ordered Ba₀.₅Sr₀.₅MnO₃ (P6̄m2), alternating spin-up and spin-down (0001) planes | LDA+U (remark: doubtful: it includes the strain energy of another functional's geometry) | energy relative to the ferromagnetic start: -127.1 meV per Mn atom
AsP, free-standing 2D crystal, -1.5% in-plane biaxial strain | HSE06@PBE | calculated band gap: 0.88 eV